First-principles data

PBEsol on rescaled r2SCAN geometries gives a freestanding (0001) thin film (t = 0.86 nm) of Os (osmium) (P6_3/mmc) (thickness 4 ML, temperature 300 K, current direction [11-20]) (remark: not checked against measurements) a width-normalised Sharvin conductance GSh/W of 16.4 G₀/nm, a ballistic conductance per unit area of 1.48 ×10¹⁵ S/m², an area-normalized ballistic conductance relative to bulk of 1.25 and a fraction of bulk conductivity at the same constant scattering time of 1.11.
DFT (PBEsol) gives a freestanding (100) thin film (t = 1.84 nm) of CoAl (cobalt aluminide) (Pm-3m) (13 atomic planes, both outermost planes Al, [011] transport at 300 K) (remark: not checked against measurements) a width-normalised ballistic conductance for a chemical potential shift of -0.2 eV of 11.0 G₀/nm, a width-normalised ballistic conductance for a chemical potential shift of -0.1 eV of 11.4 G₀/nm, a width-normalised ballistic conductance for a chemical potential shift of +0.1 eV of 14.9 G₀/nm and a width-normalised ballistic conductance for a chemical potential shift of +0.2 eV of 19.2 G₀/nm.
PBEsol + non-self-consistent spin-orbit coupling gives a freestanding (100) thin film (t = 1.18 nm) of Pt (platinum) (Fm-3m) (thickness 6 ML, temperature 300 K, current direction [011]) (remark: not checked against measurements) a width-normalised Sharvin conductance GSh/W of 19.9 G₀/nm, a ballistic conductance per unit area of 1.31 ×10¹⁵ S/m², an area-normalized ballistic conductance relative to bulk of 0.745 and a fraction of bulk conductivity at the same constant scattering time of 0.539.
RPBE on rescaled r2SCAN geometries gives a freestanding (110) thin film (t = 0.84 nm) of RhAl (rhodium aluminide) (Pm-3m) (thickness 4 ML, temperature 300 K, current direction [1-10]) (remark: not checked against measurements) a width-normalised Sharvin conductance GSh/W of 4.82 G₀/nm, a ballistic conductance per unit area of 0.437 ×10¹⁵ S/m², an area-normalized ballistic conductance relative to bulk of 1.04 and a fraction of bulk conductivity at the same constant scattering time of 0.821.